DFT results

## CdPt₅Sr₄ (space group C2/m)
DFT-PBEsol results
G-modulus: 32 GPa
Young's modulus: 84 GPa

## hexagonal Pt₂Si
DFT-r2SCAN results
G-modulus: 32 GPa
Young's modulus: 92 GPa